DFT results

Within HSE, Zr3Rh2IrBi3 intermetallic (Imm2) is found to have a calculated E_g^dir of 1.52 eV. Within HSE, W3TeSe2S3 (Cm) is found to have a calculated E_g^dir of 1.66 eV. Lu3TaO4N2 (P1) was studied in HSE, where its calculated E_g^dir equals 4.32 eV and its calculated density equals 9.77 g/cm^3. Within r²SCAN+rVV10, Rb2ThF6 (rubidium thorium fluoride) (P-62m) is found to have a calculated E_g^dir of 7.21 eV. LuAgF4 (lutetium silver fluoride) (P-6) was studied in HSE, where its calculated E_g^dir equals 4.56 eV. Within r²SCAN+rVV10, Sr3CaMn2O6(OH)2 (P1) is found to have a calculated E_g^dir of 0.90 eV. Within r²SCAN+rVV10, Si2ON2 (Imm2) is found to have a calculated E_g^dir of 5.51 eV. Li2NiFeO4 (lithium nickel iron oxide) (P2/c) was studied in r²SCAN+U, where its calculated E_g^dir equals 0.60 eV. anti-Ruddlesden-Popper Sr4Sb2O (I4/mmm) was studied in HSE, where its calculated E_g^dir equals 1.71 eV. Ba2TaMoO6 (barium tantalum molybdenum oxide) (Cmmm) was studied in r²SCAN, where its calculated E_g^dir equals 0.69 eV. Within HSE, BaPa2O6 (P4/mmm) is found to have a calculated E_g^dir of 4.92 eV. CsPdThCl7 (cesium palladium thorium chloride) (Pm) was studied in HSE, where its calculated E_g^dir equals 2.93 eV.